First-principles data

When Sr₂HgSn (space group Fm3̄m) (temperature: 600, bands: hse06, carriers: electrons, doping: 19) is calculated with strained cells' stresses (r²SCAN), the longitudinal modulus M passed to AMSET is 67 GPa.
When AcP (space group Fm3̄m) (temperature: 600, bands: hse06, carriers: electrons, doping: 19) is calculated with strained cells' stresses (r²SCAN+rVV10), the longitudinal modulus M passed to AMSET is 131 GPa.
We ran strained cells' stresses (r²SCAN) on alpha-RuP₄ (temperature: 600, bands: hse06, carriers: holes, doping: 19) and found that its longitudinal modulus M passed to AMSET is 311 GPa.
We ran strained cells' stresses (r²SCAN) on Ba₂YMgSb₃ (space group P6₃/mmc) (temperature: 600, bands: hse06, carriers: electrons, doping: 19) and found that its longitudinal modulus M passed to AMSET is 64 GPa.
We ran strained cells' stresses (r²SCAN) on AuInSiTe₄ (space group I4̄) (temperature: 900, bands: hse06, carriers: electrons, doping: 19) and found that its longitudinal modulus M passed to AMSET is 57 GPa.
When TlBiS₄ (space group Pcca) (temperature: 900, bands: hse06, carriers: electrons, doping: 19) is calculated with strained cells' stresses (r²SCAN+rVV10), the longitudinal modulus M passed to AMSET is 63 GPa.
We ran strained cells' stresses (r²SCAN) on Ag₂Ga₂TeS₃ (space group C2) and found that its longitudinal modulus M passed to AMSET is 83 GPa.
We ran strained cells' stresses (r²SCAN) on δ-Ga₂O₃ (temperature: 300, bands: hse06, carriers: electrons, doping: 19) and found that its longitudinal modulus M passed to AMSET is 340 GPa.
We ran strained cells' stresses (r²SCAN+U) on Mg₆NiO₈ (space group Fm3̄m) and found that its longitudinal modulus M passed to AMSET is 310 GPa.
When Sb₂Te₃ (space group P6₃mc) (temperature: 600, bands: hse06, carriers: holes, doping: 19) is calculated with strained cells' stresses (r²SCAN+rVV10), the longitudinal modulus M passed to AMSET is 55 GPa.
We ran strained cells' stresses (r²SCAN+rVV10) on Hg₂Cd₂ZnTe₅ (space group I4̄m2) and found that its longitudinal modulus M passed to AMSET is 65 GPa.
We ran r2SCAN on InGaO₃ (space group R3c) (temperature: 300, carriers: electrons, doping: 19) and found that its longitudinal modulus M passed to AMSET is 296 GPa.
When YScTe₂Se₂ (space group P1̄) (temperature: 600, bands: hse06, carriers: electrons, doping: 19) is calculated with strained cells' stresses (r²SCAN), the longitudinal modulus M passed to AMSET is 74 GPa.
When Cu₃Sn₂Ge₃P₆ (space group I4̄3m) (temperature: 600, bands: hse06, carriers: electrons, doping: 19) is calculated with strained cells' stresses (r²SCAN), the longitudinal modulus M passed to AMSET is 139 GPa.
We ran strained cells' stresses (r²SCAN) on Te₈S (space group C2) (temperature: 600, bands: hse06, carriers: holes, doping: 19) and found that its longitudinal modulus M passed to AMSET is 26 GPa.
We ran strained cells' stresses (r²SCAN) on Ag2GeTeSe2 (space group Cmc21) (temperature: 600, bands: hse06, carriers: holes, doping: 19) and found that its longitudinal modulus M passed to AMSET is 65 GPa.